Computed values

At the DFT (r2SCAN) level, Sc4Zn3Sn (R-3m, no. 166) (remark: metallic, and in good metals electrons carry most of the heat) shows a B/G of 1.88, a longitudinal sound velocity of 5.08 km s⁻¹, a transverse elastic wave velocity vt of 2.83 km s⁻¹, an average speed of sound of 3.16 km s⁻¹, a θ_Debye of 349 K and a minimum lattice thermal conductivity of 0.83 W/m·K. At the DFT (r2SCAN) level, WRh2Pt (Amm2, no. 38) (remark: metallic, and in good metals electrons carry most of the heat) shows a B/G of 2.47, a longitudinal sound velocity of 5.31 km s⁻¹, a transverse elastic wave velocity vt of 2.72 km s⁻¹, an average speed of sound of 3.05 km s⁻¹, a θ_Debye of 373 K and a minimum lattice thermal conductivity of 1.0 W/m·K. At the r2SCAN+rVV10 level, Rb4Ca3Br10 (I4/mmm, no. 139) shows a B/G of 2.15, a longitudinal sound velocity of 3.15 km s⁻¹, a transverse elastic wave velocity vt of 1.69 km s⁻¹, an average speed of sound of 1.89 km s⁻¹, a θ_Debye of 169 K and a minimum lattice thermal conductivity of 0.33 W/m·K. According to DFT (r2SCAN), V2Fe5SiB2 (P4/mbm, no. 127) (remark: metallic, and in good metals electrons carry most of the heat) has a B/G of 1.47, a longitudinal sound velocity of 8.68 km s⁻¹, a transverse elastic wave velocity vt of 5.18 km s⁻¹, an average speed of sound of 5.74 km s⁻¹, a θ_Debye of 802 K and a minimum lattice thermal conductivity of 2.3 W/m·K.